{"compound": "InGaZnO4 quenched into the amorphous state at 270 K ps⁻¹", "system": "Ga atom (bonded to 5 O; 2.73 Å from the defect) at an O vacancy (charge 0; the missing O was bonded to 1 Ga and 2 Zn; nearest metals Ga at 1.5 Å, Zn at 1.7 Å, Zn at 1.9 Å, Ga at 2.7 Å and Ga at 2.7 Å)", "method": "LAK on r2SCAN geometries", "remark": "such values missed their lab check; a learned potential made the glass; includes a lasting rearrangement of the glass; the sign means little, as η is near 1", "gallium-71 quadrupolar coupling C_Q [MHz]": -13.6}